Simulation summary

Calculations on CsKLi2Sn2S4 in Cm, No. 8 with DFT (PBEsol) yield a bulk modulus B of 17 GPa. With DFT (PBEsol), we obtain for SrVP2O8 in C2/m, No. 12 a net magnetic moment μ of 0.08 Bohr magnetons per atom. Calculations on antiperovskite Sc3InN (-3.6% [110] uniaxial strain) with r2SCAN meta-GGA yield a wavenumber of the lowest-lying optical phonon at the Brillouin zone centre (negative if imaginary) of 150.0 cm^-1. With PET-OMAD-S (machine-learned potential), we obtain for BaAg2SeTe in P3m1, No. 156 a wavenumber of the lowest-lying optical phonon at the Brillouin zone centre (negative if imaginary) of 36.34 cm^-1.